formula, method, remark, intrinsic forward barrier from the minimum immediately before the transition state [eV], "Ea,rev from the local minimum directly following the TS [eV]"
surface reaction cyclo[CCCHCHCHCH](a) → CCHCHCHCHC(a) on the Ru(10-15) facet, non-spin-polarized r2SCAN+rVV10//rev-vdW-DF2 in VASP, the same calculation in rev-vdW-DF2 missed its lab check; these minima needn't be the lowest, 0.538, 1.293
HCHO* → CH2* + O* on Mo(111), non-spin-polarized r2SCAN+rVV10//rev-vdW-DF2 in VASP, the same calculation in rev-vdW-DF2 missed its lab check; these minima needn't be the lowest, 0.669, 0.954
the reaction cyclo[C(C)CHCHCHCH]* + O* → cyclo[C(C)CCHCHCH]* + OH* on Rh(211), non-spin-polarized r2SCAN+rVV10//rev-vdW-DF2, the same calculation in rev-vdW-DF2 missed its lab check; these minima needn't be the lowest, 1.060, 0.538
cleavage of Ta(CH3O)2 adsorbed on Al3Ta(110) into Ta(CH3O) and CH3O surface species, non-spin-polarized r2SCAN+rVV10//rev-vdW-DF2 in VASP, the same calculation in rev-vdW-DF2 missed its lab check; these minima needn't be the lowest, 0.075, 0.112
reaction cyclo[CCHCHCHCHCH]* → cyclo[CCCHCHCHCH]* + H* on Al3Ti(110), non-spin-polarized r2SCAN+rVV10//rev-vdW-DF2 in VASP, the same calculation in rev-vdW-DF2 missed its lab check; these minima needn't be the lowest, 0.891, 0.600
reaction H2* + Cl* → HCl* + H* on β-Mo2N(001), non-spin-polarized r2SCAN+rVV10//rev-vdW-DF2, the same calculation in rev-vdW-DF2 missed its lab check; these minima needn't be the lowest, 1.886, 0.030
dissociation of adsorbed SiO into adsorbed O and Si on Ir(211), non-spin-polarized r2SCAN+rVV10//rev-vdW-DF2, the same calculation in rev-vdW-DF2 missed its lab check; these minima needn't be the lowest, 1.163, 0.395
reaction Al(CH3)* + H* → Al* + CH4* on IrAl(110), non-spin-polarized r2SCAN+rVV10//rev-vdW-DF2, the same calculation in rev-vdW-DF2 missed its lab check; these minima needn't be the lowest, 1.978, 0.875
reaction cyclo[C(CH2CH3)CH2CH2CH2CH2]* → cyclo[C(CH2CH3)CH2CH2CH2CH]* + H* on δ-Ni2Si(100), non-spin-polarized r2SCAN+rVV10//rev-vdW-DF2 in VASP, the same calculation in rev-vdW-DF2 missed its lab check; these minima needn't be the lowest, 0.019, 0.167
reaction cyclo[CH2CH2CH2CH2CH]* → cyclo[CH2CH2CH2CHCH]* + H* on NiSi(111), non-spin-polarized r2SCAN+rVV10//rev-vdW-DF2 in VASP, the same calculation in rev-vdW-DF2 missed its lab check; these minima needn't be the lowest, 1.336, 0.191
the reaction Al(CH3)2ClF* → Al(CH3)ClF* + CH3* on RuAl(100), non-spin-polarized r2SCAN+rVV10//rev-vdW-DF2 in VASP, the same calculation in rev-vdW-DF2 missed its lab check; these minima needn't be the lowest, 0.621, 0.602
reaction CH2C* → CH2* + C* on MnP-type RhSi(011), non-spin-polarized r2SCAN+rVV10//rev-vdW-DF2, the same calculation in rev-vdW-DF2 missed its lab check; these minima needn't be the lowest, 1.450, 0.190
AlHI2* → AlI2* + H* on NiAl(110), non-spin-polarized r2SCAN+rVV10//rev-vdW-DF2 in VASP, the same calculation in rev-vdW-DF2 missed its lab check; these minima needn't be the lowest, 0.079, 0.159
*N2H4 + *F → *NH2NH + *HF on W(110), non-spin-polarized r2SCAN+rVV10//rev-vdW-DF2, the same calculation in rev-vdW-DF2 missed its lab check; these minima needn't be the lowest, 1.098, 0.705
reaction MoO2Cl2* + Si* → MoO2Cl* + SiCl* on tetragonal MoSi2(110), non-spin-polarized r2SCAN+rVV10//rev-vdW-DF2 in VASP, the same calculation in rev-vdW-DF2 missed its lab check; these minima needn't be the lowest, 0.273, 0.023